baddeleyite (ZrO$_2$), titanium-yttrium pair (TiZr–YZr), charge 0, spin 1/2, about C1 symmetry, nucleus: Zr with 7 O at 2.01 to 2.35 Å, 2.19 Å from the atom with the most spin | PBEsol on HSE06 geometries (remark: a lower, rearranged state exists; the isotropic part lacks core polarization) | b(⁹¹Zr) (axial hf coupling, A∥ = a + 2b): -0.73 MHz
ZrHfO$_4$ in Pc, carbon-carbon pair (CO–CO), polar orthorhombic phase, Hf and Zr in alternate (001) planes, charge +1, spin 1/2, on the O site with 2 Hf and 2 Zr at a mean 2.19 Å and the O site with 2 Hf and 2 Zr at a mean 2.19 Å, about C1 symmetry, nucleus: Zr with 6 O at 1.97 to 2.43 Å and 2 C at 2.28 to 2.32 Å, 2.28 Å from the atom with the most spin | HSE06 (remark: hardly checked against measurements for such a metal; this charge is never the stable one; the orbital term is left out, and may be large; the isotropic part lacks core polarization) | b(⁹¹Zr) (axial hf coupling, A∥ = a + 2b): -6.60 MHz